Simulation summary

We ran r2SCAN meta-GGA on Al substituted on the Ni sublattice at the Si-terminated NiSi2(111) ‖ Ta-terminated WC-type TaN(0001) coincidence interface (solute coverage 1 atom per 0.88 nm², 7:12 coincidence cell, 10.9° rotation, TaN strained -1% and -1%) (remark: not checked against measurements; an idealized interface, with no sites tried inside the TaN; the host has moments that may be an artifact; the conductor would break within itself first) and found that its surface segregation energy of a substitutional solute from bulk NiSi2 onto the NiSi2 fracture surface (< 0 when bound) is -0.87 eV.